Computed values

Q: What does rev-vdW-DF2 give for an ordered monolayer of the thiol C11H24S (R-SH → RS* + ½ H2, R = undecyl) on clean Ni(111) (Γ = 4.81 molecules nm⁻², 1/cell) (remark: not checked against measurements; uncertain by about 0.2 μB)?
A: The change in spin moment of the ferromagnetic slab upon adsorption is -0.5 μB per molecule.